- perovskite BaZrO3 with 6 Hf for Zr in 8 formula units, one quasi-random cell, stress-free, space group P4/mmm, pseudocubic axes a ≤ b ≤ c: PBEsol on r2SCAN+rVV10 geometries (remark: not checked against measurements) average barium Born charge along a 2.76 e, mean barium dynamical effective charge along the b axis 2.76 e, average Born effective charge of Ba along the c axis 2.76 e, average hafnium Born charge along a 5.91 e, mean hafnium dynamical effective charge along the b axis 5.91 e, average Born effective charge of Hf along the c axis 5.85 e